Computed values

crystal, space group, functional, remark, result
K2SrHgSb2, "Pmc21, #26", HSE06 with spin-orbit coupling, -, share of Rashba's pattern in the conduction edge's spins in HSE06 21 %; share of the conduction edge's spins on one axis in HSE06 91 %; overall share of the conduction edge's spins on one axis in HSE06 90 %; valley splitting of the valence edge in HSE06 0.000 meV; excess of the least direct gap over the band gap with spin-orbit coupling in HSE06 0.00 eV
LiLuMg18Se16S4(130) surface, "P4/m, #83", r2SCAN+rVV10, -, ionization potential 5.62 eV
PbAl2Te4, "Cccm, #66", r2SCAN+rVV10, -, net moment 0.00 μB per atom
SbTe4(01-15) surface, "R-3m, #166", r2SCAN+rVV10, -, surface energy 0.26 J/m²
Ba6Y17InO32, "Pm, #6", "r2SCAN+rVV10 with independent particles and HSE06's gap, at long wavelengths", -, long-wave birefringence by independent particles 0.037; long-wave refractive index by independent particles 2.02
SmNbO4, C2/c, r2SCAN meta-GGA, -, volume 12.9 Å³ per atom
Ca2YCu2Si2S, "P63/mmc, #194", r2SCAN meta-GGA, -, "resistivity at 300 K of a square wire 8 nm wide in r2SCAN, with any correction for spin-orbit coupling 33.1 μΩ cm; Drude lifetime of the electrons at 300 K in r2SCAN, with any correction for spin-orbit coupling 15.1 fs; phonon-limited resistivity at 77 K by Ziman's formula in r2SCAN, with any correction for spin-orbit coupling 3.68 μΩ cm; plasma energy in r2SCAN, with any correction for spin-orbit coupling 3.40 eV; rise of the phonon-limited resistivity with temperature at 300 K in r2SCAN, with any correction for spin-orbit coupling 0.380 % per K; ratio of the highest to the lowest resistivity by direction 76.96"
CaThV2O8, "I-4m2, #119", r2SCAN+U, -, shear modulus 43 GPa; Young's modulus 115 GPa
Mo3O7F2, "Amm2, #38", r2SCAN meta-GGA, -, shear modulus 87 GPa; Young's modulus 227 GPa
ZnPtO3, "R-3, #148", r2SCAN meta-GGA, -, density 9.44 g/cm³; energy above competing phases 40 meV/atom; cohesive energy 4.15 eV/atom
LiIn2MoF6, "Fm-3m, #225", r2SCAN+U, the magnetic order is undecided, largest atomic moment 1.75 μB; magnetisation 0.24 T; lead of parallel spins over the best other order 0.0 meV per magnetic atom
Li6GeSbS2, I4/mmm, vdW-DF3-opt2, -, energy of formation -0.92 eV per atom